Computed values

r2SCANh predicts that Ca7Ag16ZnSe16 (C2) has a theoretical band gap of 1.3 eV.
DD-RSH-CAM with spin-orbit coupling gives AgAlSiTe4 (I-4, No. 82) a theoretical band gap of 1.6 eV.
G0W0 with spin-orbit coupling predicts that BiSb7(PO4)8 (Cm, No. 8) has a theoretical band gap of 5.7 eV.
GW (G0W0 from r2SCAN) gives KHS2O7 (P21/c) a theoretical band gap of 9.7 eV.
r2SCAN meta-GGA predicts that UNiOs2 (P4/mmm, No. 123) has a theoretical band gap of 0.0 eV.
r2SCAN+rVV10 gives Tb4Bi3Te (I4/mmm) (remark: 4f levels left out) a theoretical band gap of 0.0 eV.
HSE06 with spin-orbit coupling gives Nb3SI4Cl3 (P3m1, No. 156) a theoretical band gap of 1.5 eV.
r2SCANh gives CuInSiTe4 (I-4) a theoretical band gap of 1.9 eV.